Within RPBE//r2SCAN+rVV10, a neutral Ge atom on Si's site in clean Si(001)-2×1 whose outermost atomic layer is Sb (2.36 nm² supercell) (remark: r2SCAN+rVV10 missed its lab check; includes a rearrangement of the surface) is found to have an energy of the atom in the third layer under a dimer row relative to the ninth layer of 0.05 eV.

Within r2SCAN+rVV10, a neutral In atom on Si's site in clean 2-layer Ge/Si(001)-2×1 (2.36 nm² supercell) (remark: this method missed its lab check; includes a rearrangement of the surface) is found to have an energy of the atom in the third layer under a dimer row relative to the ninth layer of -0.93 eV and a ΔE(9→4) under a dimer row, negative when favorable of -0.36 eV.

Within rev-vdW-DF2//r2SCAN+rVV10, a neutral Sn atom on Si's site in clean 2-layer Ge/Si(001)-2×1 (2.36 nm² supercell) (remark: r2SCAN+rVV10 missed its lab check; includes a rearrangement of the surface) is found to have an energy of the atom in the third layer under a dimer row relative to the ninth layer of -0.37 eV.

A neutral Sn atom on Si's site in clean Si(001)-2×1 whose outermost atomic layer is Sb (2.36 nm² supercell) was studied in ωB97M-V//r2SCAN+rVV10 (remark: r2SCAN+rVV10 missed its lab check; includes a rearrangement of the surface), where its energy of the atom in the third layer under a dimer row relative to the ninth layer equals 0.19 eV.

A neutral As atom on Si's site in clean Si(001)-2×1, with its top layer of Sb (2.36 nm² cell) was studied in r2SCAN+rVV10 (remark: this method missed its lab check; includes a rearrangement of the surface), where its energy of the atom in the third layer under a dimer row relative to the ninth layer equals 0.02 eV.

A neutral In atom on Si's site in clean Si(001)-2×1 whose outermost atomic layer is Sb (2.36 nm² supercell) was studied in r2SCAN+rVV10 (remark: this method missed its lab check; includes a rearrangement of the surface), where its energy of the atom in the third layer under a dimer row relative to the ninth layer equals 0.08 eV.

A neutral Te atom on Si's site in H-covered Si(001)-2×1 (2.36 nm² cell) was studied in HSE06-D3(BJ)//r2SCAN+rVV10 (remark: r2SCAN+rVV10 missed its lab check; includes a rearrangement of the surface), where its energy of the atom in the third layer under a dimer row relative to the ninth layer equals -0.41 eV.

A neutral In atom on Ge's site in bare germanium (001) wafer surface, 2×1 reconstructed (1.28 nm² supercell) was studied in r2SCAN+rVV10 (remark: this method missed its lab check; includes a rearrangement of the surface), where its energy of the atom in the third layer under a dimer row relative to the ninth layer equals -0.35 eV.